Calculated properties

Calculations on cubic zinc-blende GaN with Ge substituted on 6.25% of the cation sites and 2.08% of the cation sites left vacant for charge compensation (stress-free, one quasi-random Ga44Ge3N48 cell) with DFT-LDA (remark: not checked against measurements) yield a cell length a of 4.454 angstrom.